Calculated properties

formula & system & method & remark & result \\
\hline
rhombohedral RbNdSe$_{2}$(10$\bar{1}$1)/rhombohedral AlF$_{3}$(11$\bar{2}$0) stack & - & r²SCAN+rVV10 & - & work of separation 0.93 J/m²; d$_{min}$ (film–substrate) 2.35 Å; interface dipole Δ -2.92 eV \\
orthorhombic Ni$_{3}$B(011)/cubic ZnS(110) stack & - & r²SCAN+rVV10 & this method failed a lab check: work of separation & work of separation 1.98 J/m² \\
orthorhombic Ga(100)/orthorhombic V$_{2}$C(010) stack & - & r²SCAN+rVV10 & - & work of separation 3.26 J/m²; d$_{min}$ (film–substrate) 2.05 Å; Φ(Ga) − Φ(V$_{2}$C) 0.79 eV \\
Hf3Ca on amorphous SiO2 & - & DFT-r2SCAN & a learned potential made the glass & EWF 3.025 eV; work function of the separated electrode 2.656 eV; unrelaxed W$_{ad}$ 2.814 J/m² \\
Pt in place of Ni at the interface of NiGe(212) on Ge(001) & 1.55×10¹⁴ per cm² & DFT-HSE06 & the contact is strongly strained; an idealized interface; the same calculation in r2SCAN failed its lab check & relative energy (Ni site in the 2nd atomic layer of NiGe vs. main interface site) 0.00 eV; energy difference (Ni site in the 3rd atomic plane of NiGe minus main interface site) 0.07 eV; E(Ni site, bulk NiGe) − E(main interface site) 0.15 eV \\
monoclinic TaSe$_{3}$(001)/cubic SrHg(110) stack & - & r²SCAN+rVV10 & - & work of separation 1.43 J/m²; d$_{min}$ (film–substrate) 2.87 Å; Φ(TaSe$_{3}$) − Φ(SrHg) 2.71 eV \\
AlGaN$_{2}$(0001) covered by Ni$_{3}$Sb & - & r²SCAN with HSE06 band edges & this method failed its lab check & barrier height Φ$_{Bn}$ 1.12 eV; barrier height Φ$_{Bp}$ 3.07 eV \\
monoclinic Ta$_{2}$O$_{5}$(100)/cubic Ir(111) stack & - & r²SCAN+rVV10 & this method missed its lab check & out-of-plane static dielectric constant of the film material (bulk value) 28.0; electronic contribution to the film material's bulk dielectric constant along the normal 5.12 \\
tetragonal CsAgO(101)/orthorhombic SrCaGe(101) stack & - & r²SCAN+rVV10 & - & work of separation 0.65 J/m²; d$_{min}$ (film–substrate) 2.32 Å; interface dipole Δ -2.02 eV \\
ZnO(000$\bar{1}$) covered by YGa$_{2}$ & - & DFT-r2SCAN & - & interface energy E$_{int}$ -2.70 J/m² \\
crystalline Ni on amorphous ZrO2 with 4.5 O/nm² between them & - & DFT-r2SCAN & a learned potential made the glass & work function of the separated electrode 6.060 eV; unrelaxed W$_{ad}$ 2.448 J/m² \\
orthorhombic SrBi$_{2}$Ta$_{2}$O$_{9}$(100)/tetragonal HfO$_{2}$(001) heterostructure & - & r²SCAN+rVV10 with HSE06 band edges & - & hole barrier from SrBi$_{2}$Ta$_{2}$O$_{9}$ into HfO$_{2}$ 0.40 eV; electron barrier from HfO$_{2}$ into SrBi$_{2}$Ta$_{2}$O$_{9}$ -2.17 eV \\